Simulation summary

compound, case, method, remark, C_Q(¹⁷O) [MHz], quadrupolar asymmetry parameter η_Q
amorphous InGaZnO4, "O atom (neighbours Ga at 1.85 Å (which has 4 O), Ga at 1.86 Å (4 O), Zn at 2.00 Å (4 O); 2.83 Å from the defect) at an O vacancy (charge +2; the missing O was bonded to 1 In and 2 Ga; nearest metals In at 2.1 Å, Ga at 2.6 Å, Ga at 2.7 Å, Ga at 2.8 Å and Zn at 3.0 Å)", LAK on r2SCAN geometries, such values missed their lab check; a learned potential made the glass; includes a lasting rearrangement of the glass, 4.81, 0.80